Simulation summary

AsPSe₃ in P2₁/c, No. 14
functional: DFT-r2SCAN
optical dielectric constant calculated with r2SCAN: 7.91

LaNaTe₂ in R-3m, No. 166
functional: DFT-r2SCAN
optical dielectric constant calculated with r2SCAN: 6.41